DFT results

Q: What does HSE06-D3(BJ)//r2SCAN+rVV10 with a ωB97M-V cluster correction give for the reaction AsH2C(CH3)3(g) → AsHC(CH3)3* + H* (dissociative adsorption) at the two atoms of one dimer (bare Si and bare Si) on silicon (001)-2x1 passivated with chlorine except at the sites involved (2.36 nm² cell) (remark: not checked against measurements)?
A: The energy of adsorption of the unreacted species (exothermic taken as negative) is -1.87 eV and the reaction energy relative to the separated reactants is -2.58 eV.

Q: What does ωB97M-V//r2SCAN+rVV10 with a CCSD(T) cluster correction give for the etch step (*O)4Si + HF(g) → (*O)3SiF + *OH (HF breaking the Si-O back bond) on bare α-quartz SiO2(0001), closed by siloxane bridges (1.44 nm² cell) (remark: not checked against measurements)?
A: The adsorption energy of the unreacted molecule (negative = exothermic) is -0.22 eV and the reaction energy from the separated reactants to the product is 1.17 eV.